First-principles data

MACE-MPA-0 (machine-learned potential) predicts that CrAu2Pd (P4/mmm) has a heat of formation of -0.02 eV atom⁻¹.